Calculated properties

According to LC-ωPBE-D3(BJ)/SMD//B3LYP-D4, aqueous Si-O scission with the HF/H3O⁺ pair as the etchant (Si(OH)3-OSi(OH)2F cluster for SiO2) (3 extra explicit H2O, [preassociated etchant] = 1 M, associative mechanism) (remark: this method missed its lab check; in ωB97M-V/SMD it lies below a neighboring minimum, so is no barrier from that side) has a Gibbs energy of the second transition state relative to the separated reactants (H transfer, 25 °C) of 44.8 kJ/mol and a Gibbs energy of the third transition state relative to the separated reactants (Si-O breaks and H transfer, 25 °C) of 47.2 kJ/mol.